DFT results

At the optB88-vdW//rev-vdW-DF2 level, CN on Mo(110) (remark: the same calculation in rev-vdW-DF2 missed its lab check) shows a formation energy w.r.t. CH4(g) + NH3(g) + H2(g) of 0.43 eV.